DFT results

LDA predicts that Ga_Sn^× in copper gallium tin selenide (CuGaSnSe4) (I-4, #82) (35-atom host supercell, chemical potentials taken from the elemental phases) (remark: doubtful: it includes the strain energy of another functional's geometry) has a formation energy of 0.0 eV.
vdW-DF-C09 predicts that Zn_Mg^× in magnesium cadmium zinc oxide (MgCdZnO3) (P-4m2, #115) (48-atom host supercell, chemical potentials taken from the elemental phases) (remark: doubtful: it includes the strain energy of another functional's geometry) has a formation energy of 2.4 eV.